At the BEEF-vdW level, KGeSb (P3m1) shows a bulk elastic modulus of 24 GPa.